compound	symmetry	system	theory	remark	result
RuAl	Pm-3m	interstitial B, under 1 bar each of B2H6 and H2, if no compound forms	PBEsol on rescaled r2SCAN geometries	not checked against measurements; beyond the dilute limit, so only a formal value	log10 of the solubility in B atoms per host atom (400 °C) -0.8; log10 of the solubility in B atoms per host atom (800 °C) 1.5
(Al, W)-codoped t-ZrO2 (P42/nmc) with dopants on 6.25% and 3.12% of cation sites, respectively	-	fully relaxed, single Zr29Al2WO64 SQS	PBEsol	not checked against measurements; the tetragonal cell is distorted, and is tetragonal only on average	shortest edge of the pseudocubic cell 5.054 Å; middle edge of the pseudocubic cell 5.060 Å; longest edge of the pseudocubic cell 5.226 Å
In-Ga-O in the amorphous phase (In:Ga at. ratio 1:2)	-	O atom (neighbours Ga at 1.80 Å (which has 3 O), Ga at 1.84 Å (4 O), In at 2.17 Å (6 O); 3.1 Å from the defect) at an O vacancy (charge +1; the missing O was bonded to 1 In and 3 Ga; nearest metals Ga at 1.8 Å, Ga at 1.8 Å, Ga at 2.3 Å, In at 2.8 Å and Ga at 3.1 Å)	HSE06 on r2SCAN geometries	a learned potential made the glass; this form is never the stable one in HSE06	net s spin on the atom (in its PAW sphere) 0.005 electrons; net p spin on the atom (in its PAW sphere) 0.033 electrons
gas-phase dissociative electron attachment e⁻ + TaCl3(OtBu) → TaCl3⁻ + OtBu	-	-	PBE0-D3(BJ)//ωB97X-D3(BJ)	not checked against measurements; a ground state's spin is unsure	thermochemical threshold energy at 0 K 3.23 eV
gallium(III) nitride	No. 186	As on N's site at the inversion domain boundary of the type IDB* on (10-10), charge state 0	PBEsol on r2SCAN geometries	not checked against measurements	segregation energy (on the site nearest the fault plane, negative if bound) 0.155 eV; segregation energy (on the lowest site near the fault, negative if bound) -0.023 eV
SiHCl2(a) → SiHCl(a) + Cl(a) on CoSi(100)-Co/Si	-	-	rev-vdW-DF2	this method missed its lab check	activation barrier from the adsorbed reactant 0.19 eV
Hf0.5Zr0.5O2 (Pca2₁) doped with Ce at 9.38% of the cation sublattice	-	fully relaxed, single Zr15Hf14Ce3O64 SQS	LDA	not checked against measurements	Hill bulk modulus 229 GPa; Hill shear modulus 106 GPa
wurtzite beryllia	-	B substituting for O (BO)	r2SCAN	the spin is unsure	unpaired electrons (charge -2) 1; unpaired electrons (charge -3) 0.0
(21-30)-plane 180° domain wall of wz-Al0.583Sc0.417N	-	IDB* structure, kink-kink separation 2.5 cells, kink-mediated wall motion using the existing kinks, one random occupation of 216 sites	HSE06 on r2SCAN+rVV10 geometries	not checked against measurements	wall energy 189 mJ/m²
baddeleyite-type hafnia	-	H-F pair (H_i–F_i), charge state 0	r2SCAN	-	Bader charge of O (one atom 2.9 Å from the defect's centre, the higher in value of 2 sorts there) -1.28 e; Bader charge of O (mean over 2 atoms 3.1 Å from the defect's centre) -1.29 e; Bader charge of O (one atom 3.4 Å from the defect's centre) -1.34 e; Bader charge of O (one atom 3.5 Å from the defect's centre) -1.37 e; Bader charge of Hf (one atom 3.7 Å from the defect's centre) 2.67 e; Bader charge of Hf (one atom 4.0 Å from the defect's centre) 2.64 e
H interstitial in low-density amorphous InGaZnO4 (5.24 g/cm³)	-	168-atom model no. 6, EF = E_CBM, chemical potential from ½H2	HSE06 (relaxed in HSE06)	a learned potential made the glass; not checked against measurements	formation energy at the most stable site (charge -1, counting only the hydride at -1) 0.18 eV
near-interfacial oxygen vacancy in the Al2O3/Si(001) system	-	3.8 Å into amorphous Al2O3 from interface 2, the lower (001) face of Si against Al2O3, site bonded to 3 Al	TASK	one site in one model; shallow levels aren't counted; includes a wider rearrangement of the stack; a lower structure may be missing	stable charge with the Fermi level at the VBM of Si 2 e; stable charge with the Fermi level at the CBM of Si 0.00 e
single Ta atom on free-standing ML 1T-SnS2 with a top-bottom S vacancy pair at the shortest possible separation	-	-	rev-vdW-DF2 on r2SCAN+rVV10 geometries	not checked against measurements; a lower state that displaces an atom of the sheet isn't counted	barrier to pass through the sheet from its deepest site 0.81 eV
Ag2SrGe2	No. 139	no grain boundaries, completely diffuse surface scattering, orientation average	RPBE + a Boltzmann size-effect model	not checked against measurements; its bulk resistivity comes from a calculation that missed its lab check	square-wire resistivity at 295 K (5 nm wide) 50.4 μΩ cm; square-wire resistivity at 295 K (10 nm wide) 33.1 μΩ cm; square-wire resistivity at 295 K (20 nm wide) 24.4 μΩ cm; square-wire resistivity at 295 K (50 nm wide) 19.3 μΩ cm
short-circuited capacitor of tetragonal P4mm PbTiO3(001) with Ir-terminated IrAl(001) electrodes	-	16 cation planes thick, ending in TiO2 below and PbO above, CsCl-type IrAl strained to fit the film, abrupt single-domain model, polarized toward the top interface, planes counted from the interface that the polarization points away from	r2SCAN+rVV10	not checked against measurements; the electrode is strained by up to 8.3%	mean cation Bader charge in cation plane 13 2.28 e; mean cation Bader charge in cation plane 14 1.43 e; mean cation Bader charge in cation plane 15 2.28 e; mean cation Bader charge in cation plane 16 1.11 e
HfO2 (Pca2₁) doped with Ce at 6.25% of the cation sublattice	-	(111)-oriented film, ε = +2% (biaxial), one Hf30Ce2O64 special quasirandom structure, monodomain, x1 along the long cell axis, x3 along P referenced to fluorite	r2SCAN	not checked against measurements	piezoelectric constant e33 -1.51 C/m²; piezoelectric constant e31 -3.03 C/m²; piezoelectric constant e32 -1.79 C/m²; piezoelectric constant e15 -0.52 C/m²; piezoelectric constant e24 0.59 C/m²
bare Si(100), with buckled dimers (p(2×2))	-	one impact of a neutral 5 eV F atom, incident along the normal, on a line that passes 1.79 Å from Si at the top and 0.84 Å from Si 1.4 Å below the top, slab at 0 K, at the moment of the greatest force on the projectile	r2SCAN molecular dynamics	the total energy wasn't well conserved; one trajectory, not a mean	kinetic energy of the projectile 5.50 eV
titanium disilicide	No. 70	C54 structure, axes b < a < c, in compression along [010], other stresses relaxed	r2SCAN	-	volume change (at 12% compressive strain) -7.2 %
dissociative (e,2e) reaction of gas-phase FeO2 leading to neutral FeO and the O⁺ ion	-	-	ωB97M-V//ωB97X-D3(BJ)	not checked against measurements; unsure, as CCSD(T) disagrees; a ground state's spin is unsure	thermochemical threshold energy at 0 K 17.40 eV
the second transition state in the aqueous cleavage of the Si-O bond of Si(OH)2-O in the ring Si(OH)2O(SiH2O)2 (a cluster model of strained SiO2) by HF with H3O⁺	-	3 further explicit waters, etchant at 1 mol/L, its parts already together, associative path; at this point: H transfer	ωB97M-V/SMD//B3LYP-D4	-	Si-O Wiberg bond order (bond to the leaving group) 0.41; intrinsic atomic orbital charge on the central Si 1.92 e; intrinsic atomic orbital charge on the leaving O -0.91 e
Mo(CH3NCH2)(N(CH3)2)3 adsorbed on Mo(110) precovered with 24.0 B per nm²	-	surface cell area 1.75 nm²	rev-vdW-DF2	the search may have missed a lower arrangement of the layer	net Bader charge on the adsorbate -0.67 e; work function change on adsorption -1.40 eV; highest harmonic wavenumber of the adsorbate 3080 cm-1
interstitial Cl in amorphous In-Ga oxide (In:Ga = 1:5)	-	mean over sites, Fermi level at the conduction band minimum, against ½Cl2	DD-PBE0	a learned potential made the glass; not checked against measurements	formation energy (charge -1) -1.28 eV
the gas-phase reaction BMe3 + H2O → BMe2(OH) + CH4	-	-	transition-state theory on ωB97M-V//PBE0-D3(BJ)	not checked against measurements; the barrier from the reactants' complex may be much higher	log10 of the rate per molecule in s⁻¹ under 100 Pa of the co-reactant (200 °C) -8.1; log10 of the rate per molecule in s⁻¹ under 100 Pa of the co-reactant (300 °C) -6.2; log10 of the rate per molecule in s⁻¹ under 100 Pa of the co-reactant (400 °C) -4.9
uncovered (0001) face of ruthenium	-	C atom (bonded to H, 2 C and Hf; one of 9 alike) of intact adsorbed HfCp2Cl2, coverage 0.99 × 10¹⁴ cm⁻²	r2SCAN ΔSCF on r2SCAN+rVV10 geometries	not checked against measurements; at best metastable, as a reacted form is lower	core-level C 1s binding-energy shift (relative to C bonded to H, 2 C and Hf in gaseous HfCp2Cl2, after adding the adsorbate-free surface's work function) -0.72 eV; initial-state part of the C 1s shift (relative to C bonded to H, 2 C and Hf in gaseous HfCp2Cl2, after adding the adsorbate-free surface's work function) 1.45 eV; final-state (screening) part of the C 1s shift (relative to C bonded to H, 2 C and Hf in gaseous HfCp2Cl2, after adding the adsorbate-free surface's work function) -2.17 eV